Simulation summary

ωB97M-V/C-PCM//B3LYP-D4 run on aqueous cleavage of the Si-N bond of Si(NHSiH3)3-NH2 (a cluster model of silicon nitride) by HO2⁻ (keeping its O-O bond), with 3 extra explicit water molecules and 1 M etchant, via an associative route (remark: this method missed its lab check; ωB97M-V's Si-N barriers are far below those from measured etch rates) finished: effective activation Gibbs energy at 25 °C (maximum rise above the lowest preceding minimum, reactants included) = 57.1 kJ mol⁻¹, log10 of the per-bond transition state theory rate in s⁻¹ at 25 °C in 1 M etchant = 2.8